DFT results

With r2SCAN, we obtain for an O atom (bonded to 1 In and 3 Zn; 3.40 Å from the defect) at interstitial H (charge +1; as a hydroxyl; nearest metals Ga at 2.3 Å, Ga at 2.7 Å, In at 2.8 Å, Zn at 2.9 Å and In at 3.0 Å) in a-InGaZnO4 cooled at a rate of 3 × 10¹² K/s (remark: such values missed their lab check; a learned potential made the glass; includes a lasting rearrangement of the glass) an electric quadrupole coupling constant C_Q of the O-17 nucleus of -2.16 MHz and a quadrupolar asymmetry of 0.52.